DD-PBE0 on HSE06 geometries gives the (Ti_Ga–O_i) defect complex in monoclinic Ga2O3 (charge 0, spin 1/2, on the Ga site with 6 O at a mean 2.00 Å, about C1 symmetry, nucleus: Ga with 5 O at 1.85 to 2.01 Å, 2.01 Å from the atom with the most spin) (remark: this charge is never the stable one) a ⁶⁹Ga quadrupole coupling constant of 21.6 MHz and an atomic spin population (Voronoi partitioning) of -0.010 electrons.
harmonic transition-state theory on rev-vdW-DF2 gives (CH3)2NNH2(ad) → CH3N(CH2)NH2(ad) + H(ad) on EtCp/Mo(110) (EtCp precoverage 2.3 × 10¹⁴ cm⁻²) (supercell area of 1.75 nm²) (remark: this method missed its lab check on clean surfaces' barriers; any barrier to entering the layer is left out; may be too fast, as any rise to the separated fragments isn't counted) a log₁₀ of the reaction probability per gas-surface collision at 300 °C, without blocking by the layer of -4.0.